According to PBEsol, Mg3CdN2I2 (Cmm2) has a m_e* of 0.26 m_0. According to PBEsol, Al4PAs2Sb (Pmm2) (remark: doubtful) has a m_e* of 0.28 m_0. According to PBE, KBiSn2O6 (Amm2) (+2% uniaxial strain along [010], other dimensions held) has a m_e* of 0.32 m_0. According to r2SCAN, AlIn3P4 (P-43m) (+2% uniaxial strain along [110]) has a m_e* of 0.13 m_0.